First-principles data

| Formula | Symmetry | Case | observed | Functional | Remark | Result |
|---|---|---|---|---|---|---|
| Ta2V0.25Ni0.75O6 | P42/mnm | configurationally random alloy | - | r2SCAN+U | - | average V–O nearest-neighbor distance 2.11 Å; average Ni–O nearest-neighbor distance 2.09 Å |
| K4CdCl6 | R-3c | (01-12) slab, terminated by Cl over K, from the bulk band edges | - | r2SCAN+rVV10 | - | valence band maximum below the vacuum level 7.8 eV |
| Y5Sn3 | P63/mcm | Sn and Y on each other's sites, charge: 0 | - | DFT-r2SCAN | ends as another defect, in which an exchanged atom lies far from the site that it was given | close anti-site pair energy 4.34 eV |
| PbSnTe2 | P4/mmm | (1 0 0) slab, terminated by half a layer of PbTe over SnTe, from the bulk band edges | - | DFT-HSE06 | - | EA 3.6 eV |
| Ba2Sn3O8 | C2/m | Sb-on-Sn substitution, crystallographic site 2a located at 0, 0, 0 | - | DD-RSH-CAM | further charges may be stable | (+1/0) CTL above the VBM 5.47 eV; donor ionization energy (+1/0) 0.05 eV |
| Ba12Cl5F19 | P-62m | (10-10) slab, terminated by F over Ba, from the bulk band edges | - | DFT-HSE06 | - | EA -0.3 eV |
| Mg2ZnSe2S | Cmc21 | Al-on-Zn substitution | - | r2SCAN with HSE06 band edges | further charges may be stable | number of unpaired spins in charge state +1 0.00; number of unpaired spins in charge state 0 1 |
| Pr3RuI3 | P21/m | (1 0 -1) slab, terminated by 2 I over 2 Pr | - | r2SCAN+rVV10 | - | direction-averaged surface stress (tensile positive) 0.0 N/m |
| cubic In2O3 | - | Ge-on-In substitution complexed with the F interstitial | - | PBE0 | Ge_In–F_i can rearrange into a lower defect; F_i can rearrange into a lower defect | binding energy of the complex for Ge(In)^{+1} + F(i)^{0} ⇌ (Ge(In)-F(i))^{+1} (energy cost of separating the pair) 0.33 eV; binding energy of the complex for Ge(In)^{+1} + F(i)^{-1} ⇌ (Ge(In)-F(i))^{0} (energy cost of separating the pair) 0.63 eV |
| CaMg2N2 | P-3m1 | (10-12) slab, terminated by N over Mg, from the bulk band edges | - | DFT-r2SCAN | - | valence band maximum below the vacuum level 4.0 eV |
| CuNbS3 | Pnma | Mg-on-Cu substitution, at the chemical potential limit most favorable to the defect | - | r2SCAN with HSE06 band edges | - | formation energy ΔE_f with the Fermi level at the center of the bandgap 0.83 eV |
| Zn3SeS2 | Cc | Se monovacancy | - | DD-RSH-CAM | - | (+2/0) CTL above the VBM 1.96 eV; (+2/0) CTL below the CBM 1.69 eV; acceptor ionization energy (0/-1) 3.07 eV; (0/-1) CTL below the CBM 0.58 eV; (-1/-2) CTL above the VBM 3.22 eV; (-1/-2) CTL below the CBM 0.43 eV |
| B4 ZnO | - | Li-on-Zn substitution complexed with a Na-on-Zn substitution | - | DFT-HSE06 | a level of Li_Zn–Na_Zn(0) may be missing; at or just beyond a band edge in HSE06 | acceptor ionization energy (0/-1) -0.01 eV; (0/-1) CTL below the CBM 2.54 eV |
| TlI | Cmcm | (0 1 0) slab, terminated by Tl over I, from the bulk band edges | TlI (Cmcm): electron affinity = 3 eV | DFT-HSE06 | - | EA 2.8 eV |
| HgCd2S3 | Cc | (13-3) surface, ending in HgCd2S3 over HgCd2S3 | - | r2SCAN+rVV10 | - | mean surface excess energy per unit area 0.51 J/m2; tensile surface stress averaged over both faces and all in-plane directions 0.2 N/m |
| cubic perovskite SrNbO3 | - | isolated Mn impurity | - | DFT-r2SCAN | it replaces Nb | heat of solution ΔH_sol at the solubility limit 0.42 eV; volume change of the host lattice -0.8 Å³ per solute atom; impurity moment μ_imp 4.1 μ_B |
| L12 TiAl3 | Pm-3m | isolated Te impurity | - | DFT-r2SCAN | it replaces Ti | heat of solution ΔH_sol at the solubility limit 3.26 eV; volume change of the host lattice 14.7 Å³ per solute atom; binding energy E_b of the most strongly bound adjacent solute–vacancy pair -0.42 eV |
| cubic GaSb | - | Zn-on-Ga substitution complexed with a Sb monovacancy | - | DFT-r2SCAN | - | metastable (+2/+1) CTL above the VBM 0.01 eV; metastable acceptor ionization energy (0/-1) 0.41 eV |
| cubic perovskite SrCoO3 | - | (1 0 0) slab, terminated by SrO over CoO2 | - | DFT-r2SCAN | - | work function Φ 3.0 eV |
| Sr2In2O5 | C2/m | hole self-trapping | - | DFT-r2SCAN | - | self-trapping energy 0.55 eV; E_t − E_v 1.39 eV; energy cost of the lattice distortion 0.84 eV; hopping barrier 0.24 eV |
| MgCdO2 | Cm | Li on Mg's site, site 2a at 0 0 0 | - | DFT-HSE06 | - | (+1/0) CTL above the VBM 0.56 eV; donor ionization energy (+1/0) 1.86 eV; acceptor ionization energy (0/-1) 0.60 eV; (0/-1) CTL below the CBM 1.82 eV |
| Hg3TeS2 | Cc | (1 1 0) slab, terminated by Te over Hg and Te | - | r2SCAN+rVV10 | - | work function Φ 5.1 eV |
| Sr4RuO6 | R-3c | - | - | DFT-r2SCAN | - | d_NN(Ru–O) 2.04 Å; d_NN(Sr–O) 2.45 Å |
| MgSn2O3 | Pnma | (0 0 1) slab, terminated by O over MgSn and, on the other side, terminated by O over Sn | - | DFT-r2SCAN | - | mean surface excess energy per unit area 0.46 J/m2; tensile surface stress averaged over both faces and all in-plane directions 0.3 N/m |
| Zr3O | P6322 | (10-10) slab, terminated by Zr2O over 2 Zr | - | DFT-r2SCAN | - | Δz of surface O (positive away from the slab center) -0.12 Å; Δz of surface Zr (positive away from the slab center) -0.14 Å |
| Ta3N5 | Cmcm | neutral Ta monovacancy, 8f position, fractional coordinates 0, 0.13, 0.56, tantalum-rich environment | - | DFT-r2SCAN | - | formation enthalpy 8.7 eV |
| BaMg2P2 | P-3m1 | Mg vacancy | - | DFT-HSE06 | - | (+4/+3) CTL above the VBM 0.35 eV; (+4/+3) CTL below the CBM 1.44 eV; (-1/-2) CTL above the VBM 0.62 eV; (-1/-2) CTL below the CBM 1.17 eV |
| Cs3Al2Sb3 | P21/m | Al antisite on the Sb site, Wyckoff 2e, x = 0.32, y = 0.25, z = 0.46 | - | r2SCAN+rVV10 with HSE06 band edges | - | 300 K emission peak width (FWHM) for capture of a CBM electron by the +1 charge state 0.36 eV |
| zircon (ZrSiO4) | - | Al-on-Si substitution complexed with an Al-on-Si substitution | - | DFT-HSE06 | the host may rearrange around Al_Si–Al_Si(+1) | binding energy of the complex for Al(Si)^{0} + Al(Si)^{+1} ⇌ (Al(Si)-Al(Si))^{+1} (energy cost of separating the pair) 1.11 eV |
| RbYS2 | R-3m | (10-11) surface, ending in half a plane of Rb over S, from the bulk band edges | - | r2SCAN+rVV10 | - | EA 1.9 eV |
| MgCd2Cl6 | C2/m | - | - | r2SCAN+rVV10 | - | enthalpy of formation -1.7 eV atom⁻¹ |
| α-IrSn4 | - | Ir–Sn exchange defect, charge: 0 | - | DFT-r2SCAN | - | close anti-site pair energy 2.89 eV |